r2SCAN+rVV10 gives CuAlTe2 (I-42d) a calculated density of 5.31 g/cm3, an energy relative to competing phases of -32 meV per atom and an E_coh of 3.62 eV atom⁻¹. Experimentally, CuAlTe2 (I-42d) has a density of 5.5 g/cm³ (chalcopyrite). DFT (r2SCAN) gives Fe7GaTe8 (C2) a calculated density of 5.70 g/cm3, an energy relative to competing phases of 55 meV per atom and an E_coh of 3.47 eV atom⁻¹. DFT (r2SCAN) predicts that CsPaO3 (Pm-3m) has a calculated density of 7.87 g/cm3 and an E_coh of 6.41 eV atom⁻¹. r2SCAN+rVV10 predicts that K4CuIn5Se10 (I-4) has a calculated density of 4.51 g/cm3, an energy relative to competing phases of 62 meV per atom and an E_coh of 3.34 eV atom⁻¹.